First-principles data

Si: silicon with 1 Pd and 2 H added, and 1 Si removed, in charge state −1, structure cfa197 | r2SCAN meta-GGA | energy referenced to the starting point -0.93 eV